compound	method	stretched Mo-N bond length in the TS geometry (bond breaking) [Å]	rigid-slab imaginary frequency at the first-order saddle point, given as a positive number [1/cm]	Bader charge on the adsorbate in the transition state (net) [e]	ZPE correction to Ea,fwd [eV]
bond scission in MoO2(NH)Cl2* to give MoO2Cl2* and NH* on a β-Mo2N(001) slab terminated by Mo and N atoms	rev-vdW-DF2	2.46	243	-1.96	-0.02
reaction Mo((CH3)3CN)2(N(CH3)2)2* → Mo((CH3)3CN)(N(CH3)2)2* + (CH3)3CN* on Mo(111)	rev-vdW-DF2	2.60	52	-2.10	0.03